{"formula": "intermetallic Ta₅Ru", "sg": "Cmmm", "xc": "PBEsol", "bulk elastic modulus [GPa]": 230}
{"formula": "Hf2PtS4Se2", "sg": "P3m1", "xc": "rVV10", "calculated minimum vertical band gap [eV]": 1.135}
{"formula": "Zn₆S₂TeSe₃", "sg": "P1", "case": "uniaxially strained by +1.5% along [001], zero transverse strain", "xc": "PBEsol", "wavenumber of the lowest-lying optical phonon at the Brillouin zone centre (negative if imaginary) [cm-1]": 54.95}
{"formula": "NbW3", "sg": "Immm", "xc": "HISS", "bulk elastic modulus [GPa]": 304}
{"formula": "zinc aluminum gallium oxide Zn₂AlGa₃O₈", "sg": "R3̄m", "xc": "r2SCAN+D4", "relative permittivity εr (electronic contribution, averaged over directions)": 3.668, "polarization-averaged long-wavelength refractive index": 1.915, "birefringence (ne − no)": -0.021}
{"formula": "ordered Zr₀.₂₅Ti₀.₇₅Ag", "sg": "P4mm", "xc": "PET-MAD-S 1.6 (machine-learned potential)", "shear modulus (VRH average) [GPa]": 46.71, "E_VRH [GPa]": 123.9, "elastic stiffness coefficient c11 [GPa]": 210.5, "elastic stiffness coefficient c12 [GPa]": 60.44, "elastic stiffness coefficient c13 [GPa]": 101.4, "elastic stiffness coefficient c33 [GPa]": 132.8}
{"formula": "ordered Cs₀.₂₅K₀.₇₅Cl", "sg": "Cmmm", "case": "+4.5% (010) biaxial strain, out-of-plane dimension fixed", "xc": "HSE06+BSE", "EB of the lowest-lying direct exciton [eV]": 1.228, "energy of the first bright exciton [eV]": 4.707, "real part of the complex refractive index at 589 nm with excitonic effects": 1.676}
{"formula": "ScK₂SbTe₃S", "sg": "Pm", "case": "-2.4% axial strain in the [001] direction", "xc": "PBEsol", "wavenumber of the lowest-lying optical phonon at the Brillouin zone centre (negative if imaginary) [cm-1]": 44.79, "relative permittivity εr (electronic contribution, averaged over directions)": 9.811, "polarization-averaged long-wavelength refractive index": 3.132}
{"formula": "chalcopyrite AgFeSe2", "sg": "I-42d", "xc": "AM05", "maximum local spin moment [μ_B]": 3.176}
{"formula": "ordered PbGe₀.₅Sn₀.₅", "sg": "P3m1", "xc": "LDA", "remark": "without LO-TO splitting", "highest Γ-point phonon frequency [cm-1]": 189}
{"formula": "CaBa₃SbTe₂Cl", "sg": "Immm", "xc": "PBEsol", "conduction-band effective mass [m0]": 0.37}
{"formula": "Cd6SeS3Te2", "sg": "C2", "xc": "Stillinger-Weber (force field)", "bulk elastic modulus [GPa]": 51}
{"formula": "intermetallic V₂Sn", "sg": "I4/mmm", "case": "ε_biax = +2% in the (100) plane", "xc": "LDA", "V/N [Å3/atom]": 15}
{"formula": "sodium lanthanum selenide NaLaSe₂", "sg": "P3̄m1", "xc": "LDA", "remark": "doubtful", "conduction-band effective mass [m0]": 1.08}
{"formula": "BaSbSi", "sg": "P6̄m2", "case": "same cell size and shape as BaGeSi", "xc": "r2SCAN", "mean NN distance [Å]": 2.840, "mean distance between the antimony site and the 3 closest atoms [Å]": 2.497}
{"formula": "BaSrAu4Ag2Zn4", "sg": "C2/m", "case": "at 6 GPa", "xc": "BEEF-vdW", "average DOS within approximately ±0.4 eV of the Fermi level [states/eV per atom]": 0.348}
{"formula": "C₂CuN₂S₂", "sg": "P2₁/c", "xc": "rVV10", "E_form [eV/atom]": 0.2}
{"formula": "LaNbGe", "sg": "P4/nmm", "xc": "HSE06", "wavenumber of the lowest-lying optical phonon at the Brillouin zone centre (negative if imaginary) [cm-1]": 81.51}
{"formula": "Mn3Ga", "sg": "Fm-3m", "xc": "PBEsol", "remark": "not the ground state", "wavenumber of the lowest-lying optical phonon at the Brillouin zone centre (negative if imaginary) [cm-1]": 197.3}
{"formula": "MnP-type vanadium(II) sulfide", "case": "ε_biax = -0.5% in the (001) plane", "xc": "CHGNet 0.3.0 (machine-learned potential)", "wavenumber of the lowest-lying optical phonon at the Brillouin zone centre (negative if imaginary) [cm-1]": 118.4}
{"formula": "magnesium rhodium copper boride MgRh₂CuB", "sg": "P4/mmm", "xc": "SCAN", "E_form [eV/atom]": -0.4}
{"formula": "intermetallic Co₂NiRu₅", "sg": "I4/mmm", "xc": "SevenNet-0 (machine-learned potential)", "V/N [Å3/atom]": 13}
{"formula": "GaSiP", "sg": "R3m", "xc": "PBEsol", "E_form [eV/atom]": -0.2}
{"formula": "KCaCoH6", "sg": "F-43m", "xc": "r2SCAN", "remark": "without LO-TO splitting", "highest Γ-point phonon frequency [cm-1]": 1823}